When a Ga atom (bonded to 5 O at 1.89 to 2.04 Å) in amorphous InGaZnO4 (a-InGaZnO4) (pristine structure from quench run 6) is calculated with LAK on r²SCAN geometries (remark: such values missed their lab check; a learned potential made the glass), the ⁷¹Ga QCC (C_Q) is 11.1 MHz.
When an O atom (in a molecule with no bond to the surface; bonded to H and C; accepting an H bond from O, donating an H bond to O) of intact adsorbed EtOH on amorphous SiO2 with 4.1 OH per nm² (coverage 0.69 per nm²) is calculated with HSE06 ΔSCF on r²SCAN+rVV10 geometries (remark: not checked against measurements; one small patch, and a learned potential made the glass; the surface is metastable, as it has a lower form), the core-level O 1s binding-energy shift (relative to O bonded to H and C in gaseous EtOH) is -0.21 eV.